Within r2SCAN+rVV10, BCl3 on β-Ga2O3(010) with a fluorinated surface of 2.9 terminal and 8.7 bridging F per nm² (associative (non-dissociative) adsorption at 0.73 nm⁻²) (remark: the surface is metastable, as it has a lower form) is found to have a shortest adsorbate–surface Cl–Ga distance of 2.39 angstrom, a shortest adsorbate–surface B–F distance of 1.42 angstrom and a maximum change in B–Cl bond length upon adsorption of 0.198 angstrom.
the reaction Ti(N(CH3)2)2(NH3)* → Ti(HN(CH3)2)(N(CH3)2)(NH2)* on N/Ti-terminated TiN(100) was studied in harmonic transition-state theory on optB88-vdW//rev-vdW-DF2 (remark: the same calculation in rev-vdW-DF2 missed its lab check on barriers), where its log10 k_fwd (s⁻¹) at 200 °C equals 4.0, its log10 k_fwd (s⁻¹) at 300 °C equals 5.7, its log10 k_fwd (s⁻¹) at 400 °C equals 6.8 and its log10(k_−1/s⁻¹), reverse step, T = 300 °C equals 5.8.